Calculated properties

Formula  Space group  Theory  Theoretical band gap [eV]
Rb₂SiF₆  Fm3̄m  HSE06  9.8
ZrTi2O6  Pbcn  HSE06  4.8